compound	system	method	remark	length of the O–C bond [Å]	height relative to the topmost heavy atom of the surface before adsorption [Å]
amorphous HfO2 with 6.7 OH per nm²	O atom (in a molecule with no bond to the surface; bonded to C; one of 6 alike) of intact adsorbed Mo(CO)6, coverage 0.84 per nm²	r²SCAN+rVV10	one small patch, and a learned potential made the glass	1.14	-1.5